First-principles data

[HSE06 ΔSCF on r²SCAN+rVV10 geometries] aminated monoclinic HfO₂(001) (bridging NH₂: 3.8 nm⁻², bridging OH: 3.8 nm⁻²), C atom (in CHO2; bonded to H and 2 O) of reacted HCOOH (split into CHO2 (on Hf) and H (on N)), θ = 0.95 nm⁻² (remark: its lab check passed, but had no case like this; the surface is metastable, as it has a lower form; other products may be lower; less sure, as electrons probably drifted into a level that the hole pulls down): binding energy Eb of the carbon 1s level with respect to the vacuum level of the surface without adsorbates (calibrated to one measured line) = 293.90 eV
[r²SCAN+rVV10] alpha-cristobalite SiO₂ (101) surface carrying 4.9 × 10¹⁴ single silanols/cm², band of the O-H stretch of weakly hydrogen-bonded OH bonded to Si (the higher in wavenumber of 2 such; 2 modes per cell) at the reacting site before the step O-SiMe3* + AlCl3 → O-AlCl2* + SiMe3Cl (earlier: SiMe3(NMe2) binds at O-H and loses NMe2 as HNMe2), simulation cell of 1.6 nm² (remark: such values missed their lab check in r2SCAN+rVV10; rough for a hydrogen-bonded group): anharmonic frequency (Morse estimate) = 3557 cm⁻¹